We ran PBEsol on B1 hafnium monocarbide and found that its density of states at the Fermi level is 0.149 states/eV per atom.
We ran r2SCAN+rVV10 on MoSSe3V (P3m1) (at 3 GPa) and found that its density of states at the Fermi level is 0.115 states/eV per atom, its spin polarisation near the Fermi level is -64.46 % and its largest spin moment on one atom is 1.010 μB.
We ran PBEsol on Al2Si2Y (P-3m1) and found that its density of states at the Fermi level is 0.320 states/eV per atom.
We ran r2SCAN on ordered Sn0.5Ge0.5Te (Pmn2_1) (at 4 GPa) and found that its density of states at the Fermi level is 0.063 states/eV per atom.
We ran RPBE on ordered InTe0.5S0.5 (R-3m) and found that its density of states at the Fermi level is 0.513 states/eV per atom and its mean Fermi velocity is 7.699 10⁵ m/s.
We ran PBEsol on titanium digermanide (TiGe2) (Immm) (constrained to the TiSi2 lattice) and found that its density of states at the Fermi level is 0.478 states/eV per atom and its mean Fermi velocity is 6.335 10⁵ m/s.
We ran PBE on C2SiTa (P-4m2) and found that its density of states at the Fermi level is 0.509 states/eV per atom, its mean Fermi velocity is 4.071 10⁵ m/s, its shear modulus (Hill average) is 61.39 GPa, its Young's modulus (Hill average) is 166.5 GPa, its elastic constant C11 is 339.5 GPa and its elastic constant C12 is 87.82 GPa.
When Zr2NbC3 (P-3m1) is calculated with r2SCAN+D3(BJ), the density of states at the Fermi level is 0.257 states/eV per atom.
We ran PBE on rock-salt scandium bismuthide and found that its density of states at the Fermi level is 0.191 states/eV per atom and its mean Fermi velocity is 6.132 10⁵ m/s.
We ran PBEsol on AgNi2Sn (Fm-3m) and found that its density of states at the Fermi level is 0.544 states/eV per atom and its mean Fermi velocity is 6.374 10⁵ m/s.
We ran PBE on GePdPtSi (Pm) (-3% (100) biaxial strain) and found that its density of states at the Fermi level is 0.250 states/eV per atom, its energy relative to the unstrained cell is 18.86 meV/atom and its mean in-plane stress, positive in tension is -6.575 GPa.
We ran PBE on CeLa3O4 (Amm2) (at 15 GPa) and found that its density of states at the Fermi level is 0.220 states/eV per atom, its spin polarisation near the Fermi level is 67.88 % and its largest spin moment on one atom is 0.852 μB.